First-principles data

r2SCAN+rVV10 predicts that IrAsSe (Pca21) (no spin) has a mean atomic volume of 17.6 Å^3/atom.

r2SCAN+U predicts that orthorhombic Cu$_2$Pd$_3$O$_5$ (Cccm, No. 66) (temperature: 300) has a four-phonon scattering fraction for heat-carrying modes at 300 K from the Boltzmann transport equation with r2SCAN+U of 9.8 %, a r2SCAN+U BTE phonon MFP at 50% thermal conductivity accumulation at 300 K of 188.7 nm and a gain in phonon thermal conductivity at 300 K with a single isotope per element (r2SCAN with a Hubbard U) of 6.5 %.

HSE06 gives monoclinic K$_3$Bi$_3$Ti$_4$V$_2$O$_{18}$ (P2, No. 3) a calculated minimum direct band gap of 3.53 eV.

r2SCAN predicts that rhombohedral GeAs$_3$ (R$\bar{3}$m, No. 166) has a ρ of 5.04 g/cm³, a decomposition energy (negative if stable) of 44 meV atom⁻¹ and a DOS(E$_F$) of 0.11 per eV per atom.

r2SCAN predicts that tetragonal Sc$_2$TcAu (P4/mmm, No. 123) has an E$_{form}$ of -0.59 eV per atom.

r2SCAN predicts that orthorhombic GeMoO$_4$ (Cmmm, No. 65) has a site magnetic moment (max.) of 0.51 Bohr magnetons, a magnetisation μ$_{0M}$ of 0.00 T and an energy of the lowest non-ferromagnetic order relative to the ferromagnetic state of -217 meV per magnetic atom.

r2SCAN predicts that Al3Te5 (P21/c) has a shear modulus μ of 15 GPa and a modulus of elasticity in tension of 36 GPa.

r2SCAN+U predicts that the orthorhombic CsFeF$_6$ (010) surface (Cmmm, No. 65) has an E$_{surf}$ of 0.09 J/m2.

HSE06 with spin-orbit coupling where it matters, averaged at 300 K gives tetragonal perovskite PbTiO$_3$ a direction-averaged hole mass from HSE06 of 0.56 m₀.

Boltzmann equation in r2SCAN predicts that tetragonal Be$_4$As$_2$Te (I$\bar{4}$m2, No. 119) (temperature: 300) has an average κ$_L$ (r2SCAN, 300 K) of 18.4 W/m·K, a lowest directional κ$_L$ at 300 K (r2SCAN, phonon BTE) of 10.71 W/m·K, a highest-to-lowest directional ratio of lattice thermal conductivity κ$_l$ at 300 K obtained by solving the BTE with r2SCAN force constants of 2.08, a mean fractional phonon linewidth at T = 300 K from r²SCAN Boltzmann transport calculations of 1.27 % and a ratio of coherence conductivity κ$_c$ to total lattice thermal conductivity κ$_L$ at 300 K (BTE with the r2SCAN functional) of 0.91 %.

r2SCAN predicts that the tetragonal CaCu$_4$Cd$_2$ (001) surface (I4/mmm, No. 139) has a work function φ of 3.86 eV.

r2SCAN+rVV10 predicts that orthorhombic Y$_3$Se$_4$ (Cmmm, No. 65) has a shear modulus μ of 39 GPa and a modulus of elasticity in tension of 97 GPa.

r2SCAN+U gives orthorhombic NaCuO$_2$ (Cmcm, No. 63) (temperature: 300) a r²SCAN+U Boltzmann transport lattice thermal conductivity κ$_{lat}$ along [001] at 300 K of 6.67 W/m·K.

r2SCAN predicts that Os2TiSi (Fm-3m) has an incompressibility of 299 GPa.

Boltzmann equation in r2SCAN+rVV10 predicts that rhombohedral CsGe$_7$P$_{15}$ (R3m, No. 160) (temperature: 300) has a direction-averaged lattice contribution to the thermal conductivity at 300 K from Boltzmann transport theory at the r2SCAN level of 7.08 W/m·K, a lowest directional κ$_L$ at 300 K (r2SCAN, phonon BTE) of 6.78 W/m·K, a highest-to-lowest directional ratio of lattice thermal conductivity κ$_l$ at 300 K obtained by solving the BTE with r2SCAN force constants of 1.13, a mean fractional phonon linewidth at T = 300 K from r²SCAN Boltzmann transport calculations of 0.42 % and a ratio of coherence conductivity κ$_c$ to total lattice thermal conductivity κ$_L$ at 300 K (BTE with the r2SCAN functional) of 3.44 %.

r2SCAN with the gap of HSE06, with independent particles predicts that monoclinic La$_2$TiNbO$_3$N$_3$ (P2$_1$, No. 4) has a maximum principal index of refraction at λ = 633 nm of 3.05.